{"formula": "Hf2N2Se", "sg": "Immm", "xc": "DFT (PBEsol)", "D_calc [g/cm³]": 8.918, "mean NN distance [angstrom]": 2.248, "unit-cell edge length a [angstrom]": 3.561, "b [angstrom]": 4.109, "unit-cell edge length c [angstrom]": 11.81, "mean bond length between the Se site and its 4 nearest neighbours [angstrom]": 2.751}
{"formula": "CaMg2Se3", "sg": "P-3m1", "xc": "r2SCAN meta-GGA", "D_calc [g/cm³]": 4.049, "mean NN distance [angstrom]": 2.783, "unit-cell edge length a [angstrom]": 3.975, "unit-cell edge length c [angstrom]": 9.757, "mean bond length between the Se site and its 6 nearest neighbours [angstrom]": 2.815}
{"formula": "MoZn3Ga3", "sg": "R-3m", "xc": "r2SCAN meta-GGA", "D_calc [g/cm³]": 7.457, "mean NN distance [angstrom]": 2.668, "unit-cell edge length a [angstrom]": 5.336, "unit-cell edge length c [angstrom]": 13.58, "mean bond length between the Mo site and its 12 nearest neighbours [angstrom]": 2.703}
{"formula": "titanium(IV) selenide", "sg": "I4_1/amd", "xc": "r2SCAN meta-GGA", "D_calc [g/cm³]": 4.961, "mean NN distance [angstrom]": 2.520, "unit-cell edge length a [angstrom]": 5.085, "unit-cell edge length c [angstrom]": 10.66, "mean bond length between the Se site and its 3 nearest neighbours [angstrom]": 2.538, "measured": "TiSe2 (hexagonal, P-3m1): density = 5.26 g/cm³"}
{"formula": "HfCu6Ga", "sg": "P4/mmm", "xc": "r2SCAN meta-GGA", "D_calc [g/cm³]": 9.850, "mean NN distance [angstrom]": 2.589, "unit-cell edge length a [angstrom]": 5.491, "unit-cell edge length c [angstrom]": 3.519, "mean bond length between the Cu site and its 12 nearest neighbours [angstrom]": 2.663}
{"formula": "Ca6InGaO2", "sg": "Fm-3m", "xc": "r2SCAN meta-GGA", "D_calc [g/cm³]": 3.398, "mean NN distance [angstrom]": 2.607, "unit-cell edge length a [angstrom]": 9.631, "mean interatomic distance between indium and its 12 nearest neighbouring atoms [angstrom]": 3.405, "mean interatomic distance between gallium and its 12 nearest neighbouring atoms [angstrom]": 3.405}
{"formula": "Cu2ZnGeSeSTe2", "sg": "Cm", "xc": "r2SCAN meta-GGA", "D_calc [g/cm³]": 5.572, "mean NN distance [angstrom]": 2.388, "unit-cell edge length a [angstrom]": 8.049, "b [angstrom]": 8.187, "unit-cell edge length c [angstrom]": 6.972, "lattice angle β of the conventional cell [deg]": 125.0}
{"formula": "NaBeN", "sg": "P6_3/mmc", "xc": "r2SCAN meta-GGA", "D_calc [g/cm³]": 2.574, "mean NN distance [angstrom]": 2.001, "unit-cell edge length a [angstrom]": 2.940, "unit-cell edge length c [angstrom]": 7.931, "mean bond length between the N site and its 3 nearest neighbours [angstrom]": 1.697}
{"formula": "HfTi2GeO8", "sg": "Cmmm", "xc": "r2SCAN meta-GGA", "D_calc [g/cm³]": 6.165, "mean NN distance [angstrom]": 1.938, "unit-cell edge length a [angstrom]": 6.481, "b [angstrom]": 6.547, "unit-cell edge length c [angstrom]": 6.028, "mean bond length between the Ti site and its 6 nearest neighbours [angstrom]": 1.967}
{"formula": "V4W", "sg": "I4/m", "xc": "r2SCAN meta-GGA", "D_calc [g/cm³]": 9.344, "mean NN distance [angstrom]": 2.600, "unit-cell edge length a [angstrom]": 6.747, "unit-cell edge length c [angstrom]": 3.027, "mean bond length between the V site and its 14 nearest neighbours [angstrom]": 2.788}
{"formula": "PtNiSi", "sg": "P42/mmc", "xc": "r2SCAN meta-GGA", "D_calc [g/cm³]": 11.19, "mean NN distance [angstrom]": 2.390, "unit-cell edge length a [angstrom]": 3.795, "unit-cell edge length c [angstrom]": 5.812, "mean bond length between the Pt site and its 4 nearest neighbours [angstrom]": 2.390}
{"formula": "ordered Cd0.75Zn0.25Se", "sg": "P-4m2", "xc": "r2SCAN meta-GGA", "D_calc [g/cm³]": 5.480, "mean NN distance [angstrom]": 2.587, "unit-cell edge length a [angstrom]": 4.237, "unit-cell edge length c [angstrom]": 12.13, "mean bond length between the Se site and its 4 nearest neighbours [angstrom]": 2.607}